1. H-terminated diamond(111) with a single H on every uppermost C atom, etch step (*C)2CH2 → the surface without it + CH2(g) (CH2 leaving; once the site has reacted with 1 H2), cell area 0.88 nm²: r2SCAN+rVV10 (remark: its k-points omit Γ, so the gap may be too wide) vacuum-referenced energy of the slab's lowest unoccupied state after reaction and desorption of any volatile product -1.22 eV